DFT results

Task: estimate the B2GP-PLYP-D3(BJ)//ωB97X-D3(BJ) result for the gas-phase electron-impact dissociative ionization HBr + e⁻ → Br⁺ + H + 2e⁻ (remark: not checked against measurements).
Answer: 0 K thermochemical limit for the reaction 15.23 eV

Q: What does r2SCAN-D4//ωB97X-D3(BJ) give for the gas-phase ion-pair formation e⁻ + SnH2Me2 → SnHMe2⁺ + H⁻ + e⁻ (remark: not checked against measurements)?
A: The 0 K thermochemical limit for the reaction is 9.21 eV.

Task: estimate the ωB97M-V//ωB97X-D3(BJ) result for the gas-phase dissociative ionization e⁻ + Me2C=CH2 → CH3C(CH2)2⁺ + H + 2 e⁻ (parent molecule: isobutene).
Answer: 0 K thermochemical limit for the reaction 11.56 eV

Task: estimate the CCSD(T)//ωB97X-D3(BJ) result for the gas-phase dissociative ionization e⁻ + CHF2CN → CHF2⁺ + CN + 2 e⁻ (parent molecule: difluoroacetonitrile).
Answer: 0 K thermochemical limit for the reaction 13.46 eV

Q: What does CCSD(T)//ωB97X-D3(BJ) give for the gas-phase DEA channel SO2H2 + e⁻ → S(O)H2⁻ (as loosely bound fragments) + O (remark: not checked against measurements)?
A: The 0 K thermochemical limit for the reaction is 3.52 eV.

Task: estimate the ωB97M-V//ωB97X-D3(BJ) result for H atom elimination from AsHCl2 upon gas-phase electron capture to leave the AsCl2⁻ anion (remark: not checked against measurements; a ground state's spin is unsure).
Answer: 0 K thermochemical limit for the reaction 0.97 eV

Q: What does CCSD(T)//ωB97X-D3(BJ) give for ion-pair production in the gas phase (e + WO2Cl2 → WOCl2⁺ + O⁻ + e) (remark: not checked against measurements; some of this molecule's thresholds have a large triples correction)?
A: The 0 K thermochemical limit for the reaction is 14.40 eV.

Task: estimate the CCSD(T)//ωB97X-D3(BJ) result for the reaction CHF2OCH3(g) + e⁻ → CH3OCF2⁻(g, rearranged) + H(g) (parent molecule: difluoromethyl methyl ether) (remark: not checked against measurements).
Answer: 0 K thermochemical limit for the reaction 0.50 eV

Q: What does CCSD(T)//ωB97X-D3(BJ) give for the gas-phase electron-impact dissociative ionization Nb(O)H + e⁻ → O⁺ + NbH + 2e⁻ (remark: not checked against measurements; some of this molecule's thresholds have a large triples correction)?
A: The 0 K thermochemical limit for the reaction is 21.26 eV.

Task: estimate the r2SCAN-D4//ωB97X-D3(BJ) result for the gas-phase dipolar dissociation e⁻ + YCl3(CO) → YCl3⁻ + CO⁺ + e⁻ (remark: not checked against measurements).
Answer: 0 K thermochemical limit for the reaction 12.88 eV

Task: estimate the ωB97M-V//ωB97X-D3(BJ) result for the gas-phase dissociative electron attachment e⁻ + HfCl4(NCMe) → HfCl4⁻ + MeCN (NCMe: acetonitrile) (remark: not checked against measurements).
Answer: 0 K thermochemical limit for the reaction -0.44 eV

Task: estimate the r2SCAN-D4//ωB97X-D3(BJ) result for ion-pair production in the gas phase (e + SnOF2 → SnF2⁺ + O⁻ + e) (remark: not checked against measurements).
Answer: 0 K thermochemical limit for the reaction 11.48 eV

Q: What does PBE0-D3(BJ)//ωB97X-D3(BJ) give for the gas-phase dissociative electron attachment e⁻ + BCl2(NEt2) → BCl(NEt2)⁻ + Cl (remark: not checked against measurements)?
A: The 0 K thermochemical limit for the reaction is 4.69 eV.

Q: What does PBE0-D3(BJ)//ωB97X-D3(BJ) give for the gas-phase ion-pair formation e⁻ + ScMe2(OH) → ScMe2⁺ + OH⁻ + e⁻ (remark: not checked against measurements)?
A: The 0 K thermochemical limit for the reaction is 9.77 eV.

Q: What does B2GP-PLYP-D3(BJ)//ωB97X-D3(BJ) give for Cl atom elimination from MnCl3 upon gas-phase electron capture to leave the MnCl2⁻ anion (remark: not checked against measurements; spin-contaminated)?
A: The 0 K thermochemical limit for the reaction is 0.20 eV.

Q: What does ωB97M-V//ωB97X-D3(BJ) give for the gas-phase dissociative ionization e⁻ + SiCl2(OSiMe3) → SiCl2 + OSiMe3⁺ (rearranged) + 2 e⁻ (remark: not checked against measurements)?
A: The 0 K thermochemical limit for the reaction is 9.66 eV.

Q: What does ωB97M-V//ωB97X-D3(BJ) give for the gas-phase ion-pair formation e⁻ + AlBr3(NHMe2) → AlBr3⁻ + HNMe2⁺ + e⁻ (remark: not checked against measurements)?
A: The 0 K thermochemical limit for the reaction is 8.58 eV.

Q: What does ωB97M-V//ωB97X-D3(BJ) give for the gas-phase electron-impact dissociative ionization GeCl2 + e⁻ → Cl⁺ + GeCl + 2e⁻ (remark: not checked against measurements)?
A: The 0 K thermochemical limit for the reaction is 17.05 eV.

Q: What does ωB97M-V//ωB97X-D3(BJ) give for the gas-phase dissociative ionization e⁻ + AlMe(OiPr) → Al(OiPr) + CH3⁺ + 2 e⁻ (remark: not checked against measurements)?
A: The 0 K thermochemical limit for the reaction is 10.98 eV.

Task: estimate the B2GP-PLYP-D3(BJ)//ωB97X-D3(BJ) result for the gas-phase dissociative ionization e⁻ + SiHFClI → SiFClI⁺ + H + 2 e⁻ (remark: not checked against measurements).
Answer: 0 K thermochemical limit for the reaction 11.54 eV

Task: estimate the B2GP-PLYP-D3(BJ)//ωB97X-D3(BJ) result for the gas-phase electron-impact dissociative ionization IrOCl + e⁻ → Cl⁺ + IrO + 2e⁻ (remark: not checked against measurements; a ground state's spin is unsure).
Answer: 0 K thermochemical limit for the reaction 17.14 eV

Task: estimate the PBE0-D3(BJ)//ωB97X-D3(BJ) result for the gas-phase electron-impact dissociative ionization CH3CF3 + e⁻ → CF3CH2⁺ (rearranged) + H + 2e⁻ (parent molecule: 1,1,1-trifluoroethane).
Answer: 0 K thermochemical limit for the reaction 13.29 eV

Task: estimate the PBE0-D3(BJ)//ωB97X-D3(BJ) result for dissociative electron attachment to gas-phase CI producing C⁻ and I (remark: not checked against measurements).
Answer: 0 K thermochemical limit for the reaction 1.46 eV

Task: estimate the r2SCAN-D4//ωB97X-D3(BJ) result for the gas-phase dissociative electron attachment e⁻ + MoHF3 → MoF3 + H⁻ (remark: not checked against measurements).
Answer: 0 K thermochemical limit for the reaction 1.85 eV